First-principles data

At the r2SCAN-D4 level, the SnF₆-pillared Mn(pyrazine)2 framework at a strain of −0.4% shows a binding energy Eb of adsorbed CO₂ of 51.1 kJ/mol, a binding energy Eb of adsorbed C₂H₂ of 53.3 kJ/mol and a xenon binding strength of 32.5 kJ/mol.

According to r2SCAN-D4, Mn(pyrazine)2GeF6 has a binding energy Eb of adsorbed CO₂ of 49.1 kJ/mol and a binding energy Eb of adsorbed C₂H₂ of 52.4 kJ/mol.

At the r2SCAN-D4 level, Mg(fluoropyrazine)(triazine)ZrF6 at −1% strain shows a binding energy Eb of adsorbed CO₂ of 63.3 kJ/mol, a binding energy Eb of adsorbed C₂H₂ of 61.9 kJ/mol and a xenon binding strength of 33.9 kJ/mol.